Computed values

formula & space group & theory & theoretical band gap [eV] \\
\hline
LaCuO2 & P63/mmc & HSE06 hybrid DFT & 3.99 \\
PbSn$_2$Ca$_3$S$_6$ & #12 & SCAN & 0.15 \\
CuC2N3 & Cmcm & B3LYP & 4.20 \\
Sr5CaAg4Zn2 & C2/m & r2SCAN+SOC & 0.00 \\